Calculated properties

Crystal; Symmetry; System; Method; Result
Ge2N2O (110); Cmc21; 14.8 Å film; PBEsol; "mean distance to the nearest neighbour 1.796 Å; distance between the film's outermost nuclei 13.23 Å; shortest distance between two atoms 1.746 Å"
aluminum tantalum telluride (AlTaTe4); P2/m; 2D form, 2 layers; PBE+D3(BJ); "mean distance to the nearest neighbour 2.754 Å; height between the outermost atoms 10.05 Å; mean spacing of the layers 6.530 Å"
B2 NiAl; Pm-3m; (110) surface, 16.4 Å film; PBE; "mean distance to the nearest neighbour 2.479 Å; distance between the film's outermost nuclei 14.47 Å; shortest distance between two atoms 2.420 Å"
wurtzite gallium monophosphide (11-20); P63mc; 9.6 Å film; PBEsol; "mean distance to the nearest neighbour 2.327 Å; distance between the film's outermost nuclei 8.012 Å; shortest distance between two atoms 2.291 Å"